DFT results

Ba3Ca3Bi2SbH3 in R32 (under 8 GPa) was studied in GGA-PBEsol (remark: without LO-TO splitting), where its highest-frequency Γ mode without LO–TO splitting equals 1219 cm^-1.
Sc2CF2 in R-3m (+1.5% biaxial strain parallel to (0001)) was studied in PET-MAD-S 1.6+D3(BJ) (machine-learned potential) (remark: without LO-TO splitting), where its highest-frequency Γ mode without LO–TO splitting equals 663 cm^-1.
Within LDA, cubic Pt3Al (-2.25% uniaxial deformation along [111]) (remark: without LO-TO splitting) is found to have a highest-frequency Γ mode without LO–TO splitting of 244 cm^-1.
Within r²SCAN, Au4Al3 in I4/mmm (remark: without LO-TO splitting) is found to have a highest-frequency Γ mode without LO–TO splitting of 349 cm^-1.
Sc2Co4BCSi2 in Amm2 was studied in r²SCAN (remark: without LO-TO splitting), where its highest-frequency Γ mode without LO–TO splitting equals 549 cm^-1.
MgCd2Zn4O7 in Cm (+0.5% biaxial strain parallel to (001)) was studied in GGA-PBEsol (remark: without LO-TO splitting), where its highest-frequency Γ mode without LO–TO splitting equals 529 cm^-1.
V2Sn in I4/mmm was studied in r²SCAN (remark: without LO-TO splitting), where its highest-frequency Γ mode without LO–TO splitting equals 266 cm^-1.
Ta2AlC MAX phase in P63/mmc (+2.4% biaxial strain parallel to (10-10)) was studied in HSE (remark: without LO-TO splitting), where its highest-frequency Γ mode without LO–TO splitting equals 700 cm^-1.
Within SevenNet-0 (machine-learned potential), Ca2CdAsSb in Cmc21 (remark: without LO-TO splitting) is found to have a highest-frequency Γ mode without LO–TO splitting of 181 cm^-1.
CaLaAuZn in F-43m was studied in HSE (remark: without LO-TO splitting), where its highest-frequency Γ mode without LO–TO splitting equals 173 cm^-1.
GeC2N4 in Pn-3m was studied in r²SCAN (remark: without LO-TO splitting), where its highest-frequency Γ mode without LO–TO splitting equals 2450 cm^-1.
ScTiFe4 in F-43m was studied in PET-OMat-S (machine-learned potential) (remark: without LO-TO splitting), where its highest-frequency Γ mode without LO–TO splitting equals 369 cm^-1.
Within PET-OMat-S (machine-learned potential), Sc2Zr2CoNiZn2 in I4mm (under 8 GPa) (remark: without LO-TO splitting) is found to have a highest-frequency Γ mode without LO–TO splitting of 276 cm^-1.
Within GGA-PBEsol, W2TiMoSi4 in Pm (remark: without LO-TO splitting) is found to have a highest-frequency Γ mode without LO–TO splitting of 460 cm^-1.
SrPtTe in I41md (at the lattice parameters of BaPtTe) was studied in r²SCAN (remark: without LO-TO splitting), where its highest-frequency Γ mode without LO–TO splitting equals 154 cm^-1.
Within SevenNet-l3i5 (machine-learned potential), FePt2Sb in I4/mmm (at the lattice parameters of FeRh2Sb) (remark: without LO-TO splitting) is found to have a highest-frequency Γ mode without LO–TO splitting of 221 cm^-1.
Within GGA-PBEsol, Al4GeO8 in C2/m (-1% uniaxial strain along [100]) (remark: without LO-TO splitting) is found to have a highest-frequency Γ mode without LO–TO splitting of 877 cm^-1.
chalcopyrite AuInS2 (at the lattice parameters of AgInS2) was studied in GGA-PBEsol (remark: without LO-TO splitting), where its highest-frequency Γ mode without LO–TO splitting equals 299 cm^-1.
Within rVV10, HfTaSe2Te2 in P2/m (remark: without LO-TO splitting) is found to have a highest-frequency Γ mode without LO–TO splitting of 210 cm^-1.
Within r²SCAN, In2AlAs2Bi in Imm2 (remark: without LO-TO splitting) is found to have a highest-frequency Γ mode without LO–TO splitting of 320 cm^-1.
Within GGA-PBEsol, Pb3SnSe4 in R-3m (remark: without LO-TO splitting) is found to have a highest-frequency Γ mode without LO–TO splitting of 156 cm^-1.
Nb3C2As in P63/mmc was studied in PET-OMat-S (machine-learned potential) (remark: without LO-TO splitting), where its highest-frequency Γ mode without LO–TO splitting equals 574 cm^-1.
HfNbTi2N4 in Cmmm was studied in PET-OMAD-S (machine-learned potential) (remark: without LO-TO splitting), where its highest-frequency Γ mode without LO–TO splitting equals 639 cm^-1.
ScAlN2 in R-3m (under 10 GPa) was studied in r²SCAN (remark: without LO-TO splitting), where its highest-frequency Γ mode without LO–TO splitting equals 734 cm^-1.